Simulation summary

Formula & Space group & Case & Theory & Remark & Result & observed \\
\hline
BiCoGa2La & #123 & - & PET-OMat-S (machine-learned potential) & - & modulus of rigidity (Hill average) 28.35 GPa; Young's modulus (Voigt–Reuss–Hill average) 73.89 GPa; C11 149.0 GPa; C12 39.24 GPa; C13 21.00 GPa; C33 112.2 GPa & - \\
ordered Co2PtAl1.5Ga1.5 & #47 & (1,1) superlattice & SevenNet-0 (machine-learned potential) & doubtful: it relaxed to a cell whose proportions differ from the given one's by over 8% & modulus of rigidity (Hill average) 34.82 GPa; Young's modulus (Voigt–Reuss–Hill average) 97.71 GPa; Poisson's ratio νH in the Hill approximation 0.403; polycrystalline longitudinal sound velocity 4.671 km s⁻¹; transverse acoustic velocity vT in polycrystalline form 1.883 km s⁻¹; Debye temperature from elastic constants 270.7 K & - \\
beta-HgS & - & - & SG4 & - & modulus of rigidity (Hill average) 15.56 GPa; Young's modulus (Voigt–Reuss–Hill average) 42.93 GPa; C11 70.14 GPa; C12 54.03 GPa; C44 24.14 GPa; Poisson's ratio νH in the Hill approximation 0.380 & C11 = 81.3 GPa (β, 300 K), C12 = 62.2 GPa (cubic), C44 = 26.4 GPa (cubic) \\
Ti2HfTaC2N2 & Cm & 1 + 1 superlattice & PET-OMAD-S (machine-learned potential) & - & modulus of rigidity (Hill average) 167.7 GPa; Young's modulus (Voigt–Reuss–Hill average) 414.7 GPa; frequency of the highest optical mode at Γ in the computed cell 685.9 cm^-1; Poisson's ratio νH in the Hill approximation 0.237; polycrystalline longitudinal sound velocity 6.944 km s⁻¹; transverse acoustic velocity vT in polycrystalline form 4.078 km s⁻¹ & - \\
CdN4NiSn2 & #82 & (1,1) superlattice & SevenNet-l3i5 (machine-learned potential) & - & modulus of rigidity (Hill average) 33.43 GPa; Young's modulus (Voigt–Reuss–Hill average) 92.30 GPa; frequency of the highest optical mode at Γ in the computed cell 577.8 cm^-1; Poisson's ratio νH in the Hill approximation 0.380; polycrystalline longitudinal sound velocity 5.154 km s⁻¹; transverse acoustic velocity vT in polycrystalline form 2.264 km s⁻¹ & - \\
Au2V & #12 & - & PET-OMAD-S (machine-learned potential) & - & modulus of rigidity (Hill average) 59.29 GPa; Young's modulus (Voigt–Reuss–Hill average) 159.6 GPa; Poisson's ratio νH in the Hill approximation 0.346; polycrystalline longitudinal sound velocity 3.984 km s⁻¹; transverse acoustic velocity vT in polycrystalline form 1.933 km s⁻¹; Debye temperature from elastic constants 259.3 K & - \\
Cd3Hg3S4Se2 & #1 & (1,1) superlattice & PBEsol & - & modulus of rigidity (Hill average) 15.65 GPa; Young's modulus (Voigt–Reuss–Hill average) 43.06 GPa; frequency of the highest optical mode at Γ in the computed cell 283.0 cm^-1; Poisson's ratio νH in the Hill approximation 0.375; polycrystalline longitudinal sound velocity 3.486 km s⁻¹; transverse acoustic velocity vT in polycrystalline form 1.557 km s⁻¹ & - \\
ordered ZnTe0.5Se0.5 & #122 & - & PET-OMat-S (machine-learned potential) & - & modulus of rigidity (Hill average) 23.59 GPa; Young's modulus (Voigt–Reuss–Hill average) 60.80 GPa; C11 67.61 GPa; C12 37.66 GPa; C13 38.37 GPa; C33 67.51 GPa & - \\
YPtSiGe & Amm2 & 1 + 1 superlattice & PET-OMAD-S (machine-learned potential) & - & modulus of rigidity (Hill average) 36.23 GPa; Young's modulus (Voigt–Reuss–Hill average) 98.70 GPa; frequency of the highest optical mode at Γ in the computed cell 388.8 cm^-1; Poisson's ratio νH in the Hill approximation 0.362; polycrystalline longitudinal sound velocity 4.399 km s⁻¹; transverse acoustic velocity vT in polycrystalline form 2.045 km s⁻¹ & - \\
MgTaAu2 & P4/mmm & - & MACE-MPA-0 (machine-learned potential) & - & modulus of rigidity (Hill average) 45.78 GPa; Young's modulus (Voigt–Reuss–Hill average) 122.2 GPa; C11 172.5 GPa; C12 94.90 GPa; C13 109.6 GPa; C33 140.1 GPa & - \\
CaGa7MgSr & #25 & (1,1) superlattice & PET-OMat-S (machine-learned potential) & - & modulus of rigidity (Hill average) 24.91 GPa; Young's modulus (Voigt–Reuss–Hill average) 63.42 GPa; frequency of the highest optical mode at Γ in the computed cell 246.1 cm^-1; Poisson's ratio νH in the Hill approximation 0.273; polycrystalline longitudinal sound velocity 4.036 km s⁻¹; transverse acoustic velocity vT in polycrystalline form 2.256 km s⁻¹ & - \\
ordered Hf0.5Ti0.5Fe2Al & #129 & (2,2) superlattice & PET-OMat-S (machine-learned potential) & - & modulus of rigidity (Hill average) 92.14 GPa; Young's modulus (Voigt–Reuss–Hill average) 232.4 GPa; Poisson's ratio νH in the Hill approximation 0.261; polycrystalline longitudinal sound velocity 5.943 km s⁻¹; transverse acoustic velocity vT in polycrystalline form 3.379 km s⁻¹; Debye temperature from elastic constants 476.2 K & - \\